{"compound": "Σ77 (8-23)[11-2] symmetric tilt grain boundary in bcc W", "method": "PBEsol", "remark": "not checked against measurements", "separation work [J m-2]": 5.41}
{"compound": "the (30-34) twin boundary in WC-type MoP", "method": "RPBE", "remark": "not checked against measurements", "separation work [J m-2]": 2.63}
{"compound": "the Σ3 (771)/(113)[1-10] asymmetric tilt grain boundary in diamond-cubic Si", "method": "r2SCAN", "remark": "not checked against measurements; may not be converged", "separation work [J m-2]": 2.91}
{"compound": "interface between two Si-terminated fluorite NiSi2(111) slabs with 3.2 interfacial O atoms per nm²", "system": "layers listed bottom-up, with close-packed rows aligned and the two leads in twin orientation", "method": "RPBE", "remark": "the same calculation in r2SCAN missed its lab check; an idealized interface; the parted faces rebuild", "W_sep,min [J m-2]": 1.25}
{"compound": "Σ3 (111)[1-10] symmetric tilt grain boundary in CsCl-type RuAl", "method": "r2SCAN", "remark": "not checked against measurements", "separation work [J m-2]": 4.41}
{"compound": "Σ73 (661)[1-10] symmetric tilt grain boundary in fcc Cu", "method": "r2SCAN", "remark": "not checked against measurements", "separation work [J m-2]": 3.02}
{"compound": "fcc Ir(111)/Ir(111) interface with 12.1 × 10¹⁴ C atoms/cm² between the two sides", "system": "written bottom/top, close-packed rows ∥, the two leads aligned with each other", "method": "PBEsol", "remark": "the same calculation in r2SCAN missed its lab check; an idealized interface; a lower structure may exist", "W_sep,min [J m-2]": 3.30}
{"compound": "the Σ19 (32-50)[0001] symmetric tilt grain boundary in hcp Zr", "method": "PBEsol", "remark": "not checked against measurements; a lower structure may exist; the work of separation may be too high; may not be converged; may depend on the cell's size", "separation work [J m-2]": 3.35}